[revPBE] Al4AsIn8P10Sb (space group Cm, No. 8) (remark: doubtful: it includes the strain energy of another functional's geometry): energy relative to the composition-weighted average of In4Al2P5As and In4Al2P5Sb in their Pm forms = 1.032 meV per atom